Compound, Space group, System, Method, Computed electronic band gap [eV], measured
vacancy-ordered double perovskite rubidium hexachlorozirconate (111) surface, -, 5.8 Å film, r²SCAN+rVV10, 4.2, -
BiSbO3, P2_1, -, GW (G0W0@r²SCAN), 3.0, -
Au2RhY (100) surface, I-4m2, 10.4 Å film, hybrid DFT (HSE06), 0.0, -
In4AlAs2Sb3, Imm2, "(100) surface, 8.9 Å film", DFT (r2SCAN), 1.0, -
Cd3Zn2Se2Te3, Imm2, "(100) surface, 4.3 Å film", hybrid DFT (HSE06), 2.5, -
ordered Sn0.2Ge0.4Si0.4, C2/m, -, HSE03, 0.6, -
rubidium calcium fluoride (RbCaF3), P4/mbm, "(100) facet, 12.5 Å film", HISS, 8.5, "bulk RbCaF3 (perovskite, Pm-3m): band gap = 10.8 eV (impurity luminescence excitation spectrum)"
Pd5Te2 (100) surface, C2/m, 12.4 Å film, hybrid DFT (HSE06), 0.0, -
BaAs3 (001) surface, P2_1/c, 8.5 Å film, r²SCAN+D3(BJ)-ATM, 0.5, -
SnMgSi2O6, C2/c, -, rev-vdW-DF2, 3.3, -
CdSiP2, I-42d, -, hybrid DFT (HSE06), 2.0, "band gap = 2.1 eV (chalcopyrite, 300 K)"
Sc6AsS5 (010) surface, C2/m, 16.5 Å film, DFT (PBEsol), 0.0, -
CoIr3Si2 (110) surface, Pmc2_1, 10.4 Å film, HSEsol, 0.0, -
FeAsSe, P21/c, "(001) surface, 10.8 Å film", DFT (PBEsol), 0.0, "bulk FeAsSe (arsenopyrite type, P21/c): band gap = 0.6 eV (ceramic, thermal gap, from resistivity at 600-900 K, resistivity vs temperature)"
AlRhFeHf, -, "(110) thin film, about 9 Å thick", MS-B86bl, 0.0, -
MgIr2, P63/mmc, "(10-10) surface, 13.4 Å film", HISS, 0.0, -
ordered Ga0.125Al0.875Sb0.25As0.75, Pmm2, -, hybrid DFT (HSE06), 1.2, -
tantalum diboride (TaB2), I4_1/amd, "(100) facet, 6.4 Å film", DFT (PBEsol), 0.0, "bulk TaB2 (phase not stated): band gap = 0 eV (metallic, no gap)"
In5Ag2Sr, -, "(010) thin film, about 12 Å thick (on the ordered crystal's own axes)", hybrid DFT (HSE06), 0.0, -
MoSrF6 (110) surface, I4/m, 13.0 Å film, DFT (PBEsol), 0.0, -
Sn4TiZrHf10Ge2, Imm2, -, DFT (LDA), 0.0, -
orthorhombic perovskite zinc metagermanate (001) surface, -, 10.0 Å film, hybrid DFT (HSE06), 3.1, -
W5Mo4, I4/mmm, "(101) surface, 11.9 Å film", hybrid DFT (HSE06), 0.0, -
terbium dodecaboride (TbB12), Fm-3m, -, LDA+U, 0.0, "band gap = 0 eV (UB12 type, metallic, no gap)"
Hg3Au2Y2, C2/m, -, hybrid DFT (HSE06), 0.0, -
Nb2Ti5 (001) surface, C2/c, 10.7 Å film, hybrid DFT (HSE06), 0.0, -
ordered Hf0.25Zr0.5Ti0.25O2, Imm2, -, hybrid DFT (HSE06), 4.2, -
AlGaMgSe2S2, C2, -, DFT (LDA), 2.5, -
Nb2Ta (001) surface, I4/mmm, 9.8 Å film, hybrid DFT (HSE06), 0.0, -
MoV2Ti (110) surface, F-43m, 6.5 Å film, hybrid DFT (HSE06), 0.0, -
MgScAu2Si2, P-6m2, "(11-20) surface, 8.4 Å film", optB88-vdW, 0.0, -
PtBa6S5 (010) surface, C2/m, 20.1 Å film, SCAN+rVV10, 2.0, -